Calculated properties

gas-phase reaction V(SiMe3)4 → V(SiMe3)3 + SiMe3
functional: ωB97M(2)//PBE0-D3(BJ)
remark: not checked against measurements
bond dissociation enthalpy (BDE) at 298 K: 185.0 kJ mol⁻¹